cubic Sm2Zr2O7 [Fd-3m], (2 1 1) surface plane; r2SCAN; surface energy σ 1.8 J m-2
orthorhombic La2GdHfO5N [Cmc2_1], (1 1 0) surface plane; r2SCAN; surface energy σ 1.1 J m-2
monoclinic Ga2Se3, (1 0 0) surface plane; r2SCAN (remark: may be polar); surface energy σ 0.5 J m-2
orthorhombic TaWCoNiB2 [Pmn2_1], (1 2 0) surface plane, nonmagnetic calculation; r2SCAN; surface energy σ 3.2 J m-2
orthorhombic RhPt6Ge [Cmcm], (1 5 1) surface plane; r2SCAN; surface energy σ 1.6 J m-2
ZrTaIr2GeSb [P-4m2], (101) surface; r2SCAN (remark: may be polar); surface energy σ 1.9 J m-2
Nb4N5 [I4/m], (310) surface; r2SCAN; surface energy σ 1.4 J m-2
monoclinic Zn24Se6S17 [Pm], (1 0 -1) surface plane; r2SCAN; surface energy σ 0.6 J m-2
Ta2WO3 [P4/mmm], (100) surface; r2SCAN; surface energy σ 1.7 J m-2
MgZnAlO2(BO3) [Pmc21], (100) surface; r2SCAN (remark: may be polar); surface energy σ 1.8 J m-2
orthorhombic ScInAl2O6 [Pmc2_1], (2 1 0) surface plane; r2SCAN; surface energy σ 1.7 J m-2
triclinic La16O23(O2) [P1], (1 -3 1) surface plane; r2SCAN; surface energy σ 0.8 J m-2